Computed values

When a TiAl₃(001)/SrGa₄(112) stack is calculated with r²SCAN+rVV10, the work of interfacial separation is 2.33 J/m2, the shortest nearest-neighbour distance across the interface is 2.65 Å and the CPD is 0.46 eV.

When a Sc₂S₃(001)/SrSb₂O₆(101̄2) stack is calculated with r²SCAN+rVV10, the work of interfacial separation is 0.87 J/m2, the shortest nearest-neighbour distance across the interface is 1.89 Å and the interface dipole potential is -0.07 eV.

When a RbHgF₃(110)/ScF₃(110) stack is calculated with r²SCAN+rVV10, the work of interfacial separation is 1.11 J/m2, the shortest nearest-neighbour distance across the interface is 2.01 Å and the interface dipole potential is -2.69 eV.

When P4/mbm V3B2(201) on Pca21 Bi2MoO6(100) is calculated with r²SCAN+rVV10 (remark: this method failed a lab check: work of separation), the work of interfacial separation is 2.83 J/m2.